According to r2SCAN, tetragonal NiSrBN (P4/nmm, no. 129) has a volume of 13.2 Å³/atom.